Computed values

r2SCAN gives Ag2MgSiTe4 in Pc a mean atomic volume of 31.3 Å3/atom.